Calculated properties

r2SCAN with semicore states predicts that an O atom (bonded to 1 In, 1 Ga and 2 Zn at 1.89 to 2.25 Å) in low-density a-InGaZnO4 model with ρ = 4.75 g·cm⁻³ (defect-free, quenched sample 8) (remark: such values missed their lab check; a learned potential made the glass) has a quadrupole coupling C_Q of ¹⁷O of 3.31 MHz.